DFT results

* PdNi2 (P-3m1), +1.5% biaxial strain in the (0001) plane, other dimensions held: rMS-RPBEl density of states within about 0.2 eV of the Fermi level 1.207 states/eV per atom, mean Fermi velocity 3.066 10⁵ m/s, spin polarisation near the Fermi level -71.65 %, largest spin moment on one atom 0.844 μB
* CoVGe2 (No. 129), under biaxial strain of +0.5% in the (001) plane: DFT-PBEsol density of states within about 0.2 eV of the Fermi level 0.750 states/eV per atom, energy relative to the unstrained cell 0.672 meV/atom, mean in-plane stress, positive in tension 1.598 GPa
* AgTiLaN (No. 63): DFT-PBEsol density of states within about 0.2 eV of the Fermi level 0.570 states/eV per atom
* CuIr5 (No. 123): optPBE-vdW density of states within about 0.2 eV of the Fermi level 1.008 states/eV per atom, shear modulus (Hill average) 157.2 GPa, Young's modulus (Hill average) 397.2 GPa, elastic constant C11 548.9 GPa, elastic constant C12 144.8 GPa, elastic constant C13 193.4 GPa
* CoMn3Y2Si4 (No. 115): DFT (r2SCAN) density of states within about 0.2 eV of the Fermi level 0.378 states/eV per atom, spin polarisation near the Fermi level -9.32 %, largest spin moment on one atom 3.047 μB
* Mg2PtPd3 (Cmmm), +2.25% biaxial strain in the (001) plane, other dimensions held: mBEEF density of states within about 0.2 eV of the Fermi level 0.447 states/eV per atom
* Pt7V (No. 225), under an applied pressure of 8 GPa: DFT (LDA) density of states within about 0.2 eV of the Fermi level 1.399 states/eV per atom, spin polarisation near the Fermi level 27.04 %, largest spin moment on one atom 1.028 μB
* MnSrAs (No. 129), under an applied pressure of 4.5 GPa: hybrid DFT (HSE06) (remark: doubtful: it relaxed to a cell whose proportions differ from the given one's by over 8%) density of states within about 0.2 eV of the Fermi level 0.255 states/eV per atom, spin polarisation near the Fermi level -95.55 %, shear modulus (Hill average) 40.96 GPa, Young's modulus (Hill average) 100.5 GPa, elastic constant C11 127.4 GPa, elastic constant C12 43.47 GPa